1. TiO2 (110) [P4_2/mnm] on a rhombohedral NaN3 (01-12) substrate: r2SCAN+rVV10 with HSE06 band edges barrier height for holes going from the film to the substrate -0.522 eV, barrier height for electrons going from the substrate to the film -2.38 eV
2. tetragonal CuAlTe2 (001) on a tetragonal SrTiN2 (001) substrate: r2SCAN+rVV10 with HSE06 band edges barrier height for holes going from the film to the substrate -0.472 eV, barrier height for electrons going from the substrate to the film -0.278 eV
3. rhombohedral Ba3As2O8 (01-12) on a cubic BaO (100) substrate: r2SCAN+rVV10 with HSE06 band edges barrier height for holes going from the film to the substrate -2.58 eV, barrier height for electrons going from the substrate to the film 0.461 eV
4. tetragonal Y2Ge2O7 (100) on a cubic BeS (111)A substrate, fit 3: r2SCAN+rVV10 with HSE06 band edges barrier height for holes going from the film to the substrate -1.57 eV, barrier height for electrons going from the substrate to the film 0.186 eV
5. cubic BaO (100) on an orthorhombic Sb2S3 (100) substrate: r2SCAN+rVV10 with HSE06 band edges barrier height for holes going from the film to the substrate 1.01 eV, barrier height for electrons going from the substrate to the film 2.45 eV
6. monoclinic MgWO4 (010) on a monoclinic ScTaO4 (010) substrate: r2SCAN+rVV10 with HSE06 band edges barrier height for holes going from the film to the substrate -0.479 eV, barrier height for electrons going from the substrate to the film -1.46 eV
7. tetragonal Sr2ZnN2 (001) on a cubic Ge (110) substrate, fit 2: r2SCAN+rVV10 with HSE06 band edges barrier height for holes going from the film to the substrate -0.459 eV, barrier height for electrons going from the substrate to the film 0.491 eV
8. rhombohedral YI3 (0001) on a tetragonal Cu2WS4 (001) substrate: r2SCAN+rVV10 with HSE06 band edges barrier height for holes going from the film to the substrate -0.426 eV, barrier height for electrons going from the substrate to the film 0.653 eV
9. R-3m Bi2Se3(0001) on Fm-3m HfO2(111): r2SCAN+rVV10 with HSE06 band edges barrier height for holes going from the film to the substrate 1.93 eV, barrier height for electrons going from the substrate to the film -3.28 eV
10. monoclinic HfO2 (111) on an orthorhombic AgCu2PS4 (010) substrate: r2SCAN+rVV10 with HSE06 band edges barrier height for holes going from the film to the substrate -2.34 eV, barrier height for electrons going from the substrate to the film 0.826 eV
11. P63/mmc LaSeF(10-10) on Pm-3m BaSnO3(100): r2SCAN+rVV10 with HSE06 band edges barrier height for holes going from the film to the substrate 0.900 eV, barrier height for electrons going from the substrate to the film 0.763 eV
12. cubic ZnAl2O4 (110) on a cubic NbFeSb (110) substrate: r2SCAN+rVV10 with HSE06 band edges barrier height for holes going from the film to the substrate -3.36 eV, barrier height for electrons going from the substrate to the film 1.42 eV
13. P-3m1 SnS2(0001) on Pbam Ca2SnO4(010): r2SCAN+rVV10 with HSE06 band edges barrier height for holes going from the film to the substrate -0.287 eV, barrier height for electrons going from the substrate to the film -2.48 eV
14. cubic BaF2 (111) on a tetragonal TeO2 (110) substrate: r2SCAN+rVV10 with HSE06 band edges barrier height for holes going from the film to the substrate -2.90 eV, barrier height for electrons going from the substrate to the film 1.81 eV
15. monoclinic Al2O3 (100) on a hexagonal WSe2 (0001) substrate: r2SCAN+rVV10 with HSE06 band edges barrier height for holes going from the film to the substrate -2.72 eV, barrier height for electrons going from the substrate to the film 2.51 eV
16. rhombohedral ScAlCO (11-20) on a tetragonal NiF2 (100) substrate: r2SCAN+rVV10 with HSE06 band edges barrier height for holes going from the film to the substrate 3.29 eV, barrier height for electrons going from the substrate to the film -1.53 eV